Computed values

A defect pair of a Cu-on-Ga substitution and a B-on-Ga substitution (Cu_{Ga}–B_{Ga}) in zinc-blende gallium arsenide (F-43m, No. 216) (q = 0) was studied in r2SCAN meta-GGA (remark: the ground state's spin is unsure), where its QTAIM charge of a single As atom 3.9 Å away from the defect centre equals -0.53 e, its QTAIM charge of a single As atom 4.2 Å away from the defect centre equals -0.58 e, its avg. Bader charge (2 Ga sites, 4.5 Å from defect center) equals 0.65 e, its QTAIM charge of a single Ga atom 5.1 Å away from the defect centre equals 0.66 e, its QTAIM charge of a single Ga atom 5.2 Å away from the defect centre equals 0.66 e and its avg. Bader charge (2 Ga sites, 5.3 Å from defect center) equals 0.66 e.